SrRu4Sb12 [Im-3], Bi substituting for Sb, 1 in 24 by optB88-vdW => density of states within about 0.4 eV of the Fermi level 0.658 states/eV per atom
Rb<sub>2</sub>SnBr<sub>2</sub>Cl<sub>4</sub> [I4/mmm, No. 139] by r²SCAN (remark: doubtful) => hole mass (harmonic mean over directions) 1.334 m_e
Sc<sub>8</sub>CAs<sub>3</sub>S<sub>3</sub> [R-3m, No. 166], substitutional phosphorus on the arsenic site (P<sub>As</sub>), 1 in 6 by r²SCAN => density of states within about 0.4 eV of the Fermi level 0.497 states/eV per atom
Au3Cu [Pm-3m], Re substituting for Cu, 1 in 8 by LDA => density of states within about 0.4 eV of the Fermi level 0.463 states/eV per atom
K<sub>2</sub>BaCd<sub>2</sub>Te<sub>4</sub> [C2/m, No. 12] by PBEsol => elastic Debye temperature 105.5 K
NaPd<sub>3</sub>Ge<sub>2</sub> [Imma, No. 74], substitutional gold on the palladium site (Au<sub>Pd</sub>) (site 2 of 2), 1 in 18 by r²SCAN => substitution energy 0.91 eV
titanium gold nitride (Ti4AuN3) [P6_3/mmc] by mBEEF => density of states within about 0.4 eV of the Fermi level 0.440 states/eV per atom
BaIr2Ga3 [Cmcm], Al substituting for Ga (6-fold site), 1 in 12 by WC (remark: doubtful: it includes the strain energy of another functional's geometry) => substitution energy -0.42 eV
MnCo<sub>3</sub>B<sub>2</sub> [Fmm2, No. 42], neutral boron vacancy (V<sub>B</sub>), 36-atom cell by PBEsol => density of states within about 0.4 eV of the Fermi level 0.849 states/eV per atom, spin polarisation near the Fermi level -15.78 %, net spin moment of the cell 30.52 μB, largest spin moment on one atom 2.321 μB
TaNb<sub>5</sub>S<sub>8</sub> [Pm, No. 6] by PET-MAD-S 1.6 (machine-learned potential) => volume 19.5 Å³/atom
RhSb<sub>3</sub>S<sub>8</sub> [R-3m, No. 166], 2D sheet, 1 layer by r2SCAN+D3(BJ) => work function 5.21 eV
CeCoC<sub>2</sub> [Cc, No. 9] by r²SCAN => density of states within about 0.2 eV of the Fermi level 1.490 states/eV per atom
zinc-blende ZnS [F-43m, No. 216], substitutional silicon on the zinc site (Si<sub>Zn</sub>), 1 in 16 by HSE06 (remark: doubtful: it includes the strain energy of another functional's geometry) => substitution energy 3.55 eV
Co<sub>3</sub>NiAl<sub>3</sub> [R3m, No. 160] by r²SCAN => density of states within about 0.2 eV of the Fermi level 0.901 states/eV per atom, spin polarisation near the Fermi level -63.47 %, largest spin moment on one atom 1.754 μB
CoNiSi<sub>4</sub> [Pmmn, No. 59] by WC => density of states within about 0.4 eV of the Fermi level 0.200 states/eV per atom
Ba<sub>3</sub>MgAg<sub>2</sub> [P4/mmm, No. 123] by HSE06 => density of states within about 0.4 eV of the Fermi level 0.791 states/eV per atom
Co<sub>6</sub>Mg<sub>3</sub>Al<sub>2</sub>Si [Immm, No. 71] by r²SCAN => energy of formation -0.15 eV/atom
Co2Al5 [R-3m], (11-20) surface, 6.9 Å film by r²SCAN => density of states within about 0.2 eV of the Fermi level 0.511 states/eV per atom, spin polarisation near the Fermi level -23.59 %, largest spin moment on one atom 1.544 μB
RbSr2TaO5 [Immm] by HSE06 => volume 16.1 Å³/atom
EuCd<sub>2</sub>Sb<sub>2</sub> [P-3m1, No. 164], (0001) surface plane, 22.3 Å film by PBEsol+SOC => net moment 1.39 μB/atom
InNiO<sub>3</sub> [R3c, No. 161], (11-20) surface plane, 5.2 Å film by PBEsol+U => largest spin moment on one atom 1.124 μB
Bi<sub>3</sub>As<sub>5</sub>Te<sub>6</sub> [Pm, No. 6] by r²SCAN => theoretical band gap 0.00 eV
Co<sub>2</sub>Ag<sub>2</sub>Cu<sub>3</sub> [C2/m, No. 12], (100) surface plane, 8.5 Å film by optPBE-vdW => density of states within about 0.2 eV of the Fermi level 0.736 states/eV per atom, spin polarisation near the Fermi level -62.70 %, largest spin moment on one atom 1.818 μB
CsRb<sub>2</sub>YI<sub>6</sub> [R3, No. 146], substitutional tellurium on the iodine site (Te<sub>I</sub>) (site 1 of 2), 1 in 18 by r2SCAN+D3(BJ)-ATM (remark: doubtful: it includes the strain energy of another functional's geometry) => substitution energy 2.44 eV
La<sub>3</sub>Pt<sub>7</sub>Ag<sub>2</sub> [C2/m, No. 12], neutral platinum vacancy (V<sub>Pt</sub>) (7-fold site), 36-atom cell, from the pure elements by SOGGA (remark: doubtful: it includes the strain energy of another functional's geometry) => defect formation energy 2.38 eV
Sr<sub>2</sub>BiF<sub>2</sub>, (101)-oriented film, about 8 Å thick (on the ordered crystal's own axes), with Cl for the outermost F by MS1 => density of states within about 0.2 eV of the Fermi level 0.302 states/eV per atom
SrHN [I4mm], (110) surface, 13.2 Å film by PBEsol => surface energy 0.25 J/m2
Ti<sub>2</sub>Pt<sub>2</sub>InBi [I-42d, No. 122], (110) surface plane, 6.6 Å film by HSE06 => work function 4.19 eV
In<sub>2</sub>Ga<sub>2</sub>P<sub>3</sub>As [Amm2, No. 38], neutral antisite phosphorus on the indium sublattice (P<sub>In</sub>), 32-atom cell by r2SCAN+D3(BJ)-ATM => theoretical widest gap near the Fermi level 0.287 eV, theoretical gap between filled and empty levels 0.287 eV
CrAu<sub>6</sub>In [P4/mmm, No. 123], substitutional iron on the chromium site (Fe<sub>Cr</sub>), 1 in 4 by PBEsol (remark: not the ground state) => substitution energy 0.31 eV
HfS<sub>2</sub> [R-3m, No. 166], 2D sheet, 2 layers by r2SCAN+rVV10 => cleavage energy 0.28 J/m2
CoPt3Cu3 [R3m], (11-20) surface, 4.0 Å film by MACE-MPA-0 (machine-learned potential) => surface energy 1.80 J/m2